| crystal | space group | system | theory | formation energy E_f [eV] |
|---|---|---|---|---|
| In2GaN3 | Cmc2_1 | neutral Vac_N, under nitrogen-rich conditions | DFT (r2SCAN) | 1.21 |
| CrTaO4 | I4_1md | neutral Vac_Ta, under tantalum-rich conditions | DFT (r2SCAN) | 12.34 |
| Zr4InN2 | Cmcm | neutral Vac_N, under nitrogen-rich conditions | DFT (r2SCAN) | 4.23 |
| Y2Rh3Sn5 | Cmc2_1 | neutral Vac_Y, under yttrium-rich conditions | DFT (r2SCAN) | 2.99 |
| FeTaO4 | I41md | neutral O vacancy, O-rich | DFT (r2SCAN) | 4.14 |
| Sr2YNbO6 | P2_1/c | neutral Vac_Nb, under niobium-rich conditions | DFT (r2SCAN) | 16.83 |
| MgAlBO4 | Pnma | neutral Vac_B, under boron-rich conditions | r2SCAN+rVV10 | 10.30 |
| NdNiAl4 | Cmcm | neutral Ni vacancy, Ni-rich | DFT (r2SCAN) | 2.12 |
| MgIrGe | Pnma | neutral Vac_Mg, under magnesium-rich conditions | DFT (r2SCAN) | 1.76 |
| Y6GaTe3S2 | C2/m | neutral Ga vacancy, Ga-rich | r2SCAN+rVV10 | 2.55 |
| PdGeTe4 | P2/m | neutral Ge vacancy, Ge-rich | r2SCAN+rVV10 | 0.79 |
| ScNbN2 | P63/mmc | neutral N vacancy, N-rich | DFT (r2SCAN) | 4.47 |
| Zr6PtSn | Pm-3 | neutral Zr vacancy, Zr-rich | DFT (r2SCAN) | 2.23 |
| Li5Cu2Ni3O10 | P-1 | neutral Vac_O, under oxygen-rich conditions | DFT (r2SCAN) | 1.53 |
| BaAgIn3 | I4mm | neutral Vac_In, under indium-rich conditions | DFT (r2SCAN) | 1.22 |
| stannite CuZn2InSe4 | - | neutral Vac_Se, under selenium-rich conditions | r2SCAN+rVV10 | 2.98 |
| Mg4Te3S | Pmm2 | neutral Vac_Mg, under magnesium-rich conditions | r2SCAN+rVV10 | 4.23 |
| Ga2SeS | R3m | neutral Vac_Ga, under gallium-rich conditions | r2SCAN+rVV10 | 2.75 |
| Hf3SiO8 | P-43m | neutral Vac_Si, under silicon-rich conditions | DFT (r2SCAN) | 13.21 |
| AgHg2AlS4 | I-42m | neutral Vac_S, under sulfur-rich conditions | hybrid DFT (HSE06) | 2.12 |
| HgCd4Te5 | I-4 | neutral Vac_Hg, under mercury-rich conditions | r2SCAN+rVV10 | 1.95 |
| CdSiAsP | I2_12_12_1 | neutral Vac_Cd, under cadmium-rich conditions | r2SCAN+rVV10 | 2.69 |
| EuBN | Cmcm | neutral Vac_N, under nitrogen-rich conditions | DFT (r2SCAN) | 3.27 |
| Pd4SnSb | Pnma | neutral Vac_Sb, under antimony-rich conditions | DFT (r2SCAN) | 1.44 |
| InWO4 | P2/c | neutral Vac_O, under oxygen-rich conditions | DFT (r2SCAN) | 4.22 |
| Na2HfO3 | C2/m | neutral Vac_O, under oxygen-rich conditions | DFT (r2SCAN) | 7.03 |
| NdScO3 | Pnma | neutral O vacancy, O-rich | DFT (r2SCAN) | 6.87 |
| Y2ZnS4 | Pnma | neutral Vac_Zn, under zinc-rich conditions | DFT (r2SCAN) | 4.29 |
| Pd2Si | Fm-3m | neutral Vac_Pd, under palladium-rich conditions | DFT (r2SCAN) | 1.88 |
| AsSe2 | C2 | neutral Vac_Se, under selenium-rich conditions | r2SCAN+rVV10 | 0.79 |
| MgHgSe2 | I-42d | neutral Hg vacancy, Hg-rich | r2SCAN+rVV10 | 2.80 |
| CaZrN2 | R-3m | neutral Vac_Ca, under calcium-rich conditions | DFT (r2SCAN) | 5.47 |